Compound, Symmetry, Case, Theory, Remark, γ_surf [J m⁻²]
(1 0 0)-oriented intermetallic Ti₆RhNi₅ surface, "C2/m, no. 12", 6.4 Å thick film, MACE-MPA-0 (machine-learned potential), -, 1.89
(101̄0)-oriented Zr₆CN₂ surface, "P3̄1m, no. 162", 14.7 Å thick film, HSE06, doubtful: it includes the strain energy of another functional's geometry, 1.98
(112̄0)-oriented intermetallic BaMg₂Au surface, "R3m, no. 160", 9.6 Å thick film, PBEsol, -, 0.65
(101̄0)-oriented intermetallic La₃Au₂Ag₃ surface, "P6̄2m, no. 189", 6.4 Å thick film, PET-MAD-S 1.6 (machine-learned potential), -, 1.14
yttrium rhodium aluminum germanide (YRhAl₄Ge₂), "R3̄m, no. 166", "(112̄0) surface plane, 4.1 Å thick film", r2SCAN, -, 1.26
Fe2Co3, R-3m, "(10-11) surface, 8.5 Å film", EAM (force field), not the ground state, 2.00
La2Pt3PdSn2, P3m1, "(11-20) surface, 11.5 Å film", MACE-MPA-0 (machine-learned potential), -, 0.94
(0 0 1)-oriented intermetallic CoPd₂ surface, "I4/mmm, no. 139", 11.1 Å thick film, SOGGA, doubtful: it includes the strain energy of another functional's geometry, 1.90
(112̄0)-oriented ε-indium sulfide surface, -, 9.9 Å thick film, HSE06, -, 0.48
(0001)-oriented intermetallic Mg₂Sc₃Pd₄ surface, "P3̄m1, no. 164", 8.7 Å thick film, HSE06, doubtful: it includes the strain energy of another functional's geometry, 0.97
(0 1 0)-oriented ordered PbS₀.₄Se₀.₂Te₀.₄ surface, "Imm2, no. 44", 12.4 Å thick film, LDA, doubtful: it includes the strain energy of another functional's geometry, 0.24
lithium barium gallium phosphide (LiBaGaP₂), "C2/m, no. 12", "(1 0 0) surface plane, 21.6 Å thick film", PET-OMAD-S+D3(BJ) (machine-learned potential), -, 1.24
(0001)-oriented intermetallic CoCu surface, "R3̄m, no. 166", 16.4 Å thick film, PBEsol, -, 1.70
(1 1 0)-oriented Rb₃TaSe₂Po₂ surface, "Fmm2, no. 42", 17.0 Å thick film, HSE12, doubtful: it includes the strain energy of another functional's geometry, 0.14
(1 0 0)-oriented intermetallic LaNi₉In₂ surface, "P4/mbm, no. 127", 8.2 Å thick film, AM05, doubtful: it includes the strain energy of another functional's geometry, 2.18
cesium thallium chloride (Cs₄TlCl₅), "I4, no. 79", "(1 1 0) surface plane, 22.7 Å thick film", PBEsol, -, 0.16
(1 1 0)-oriented intermetallic MnCoGa surface, "I4mm, no. 107", 6.3 Å thick film, PBEsol, -, 1.56
indium bismuth oxide (In₂BiO₅), "C2/c, no. 15", "(1 1 0) surface plane, 10.0 Å thick film", PBEsol, "doubtful: the cells may differ in a second way, such as a distortion that only some of them made, so their differences needn't come from the stated change", 1.06
barium aluminum silicide (BaAl₂Si₂), "I4/mmm, no. 139", "(1 0 1) surface plane, 12.0 Å thick film", PBEsol, -, 0.85
(1 1 0)-oriented intermetallic AgCu₂ surface, "I4/mmm, no. 139", 9.6 Å thick film, rev-vdW-DF2, doubtful: it includes the strain energy of another functional's geometry, 1.38
(112̄0)-oriented intermetallic Sc₄Pd₂AuIn surface, "R3̄m, no. 166", 11.8 Å thick film, WC, doubtful: it includes the strain energy of another functional's geometry, 1.22
rubidium potassium platinum telluride (RbKPtTe₂), "Imm2, no. 44", "(1 0 0) surface plane, 8.0 Å thick film", r2SCAN, -, 0.71
(0 1 0)-oriented In₄NP₂As surface, "Cm, no. 8", 4.0 Å thick film, PBEsol, -, 0.49
CuAl2AsSe2, I-4m2, "(100) surface, 7.9 Å film", PBEsol+D3(BJ), doubtful: it includes the strain energy of another functional's geometry, 0.93
(0 1 0)-oriented Pb₃SSe₂ surface, "P2₁/m, no. 11", 6.4 Å thick film, HSE06, -, 0.43
yttrium germanide (YGe₃), "Cmcm, no. 63", "(1 1 0) surface plane, 3.9 Å thick film", HISS, doubtful: it includes the strain energy of another functional's geometry, 0.98
hafnium tantalum boride (HfTaB₄), "P6/mmm, no. 191", "(112̄0) surface plane, 4.7 Å thick film", r2SCAN, -, 3.17
RaAs2O6, P-31m, "(11-20) surface, 9.9 Å film", HISS+SOC, doubtful: it includes the strain energy of another functional's geometry, 0.62
Ir2CuAl4, R-3m, "(0001) surface, 13.3 Å film", HSE06, doubtful: it includes the strain energy of another functional's geometry, 1.67
zirconium tantalum nitride (ZrTa₂N), "P4/nmm, no. 129", "(1 0 0) surface plane, 4.9 Å thick film", PBEsol, -, 2.67
iron zirconium silicide (Fe₂ZrSi₂), "I4/mmm, no. 139", "(1 0 0) surface plane, 7.6 Å thick film", MACE-MPA-0 (machine-learned potential), -, 2.28
(112̄0)-oriented InBP₂ surface, "R3m, no. 160", 5.4 Å thick film, PBEsol, -, 0.33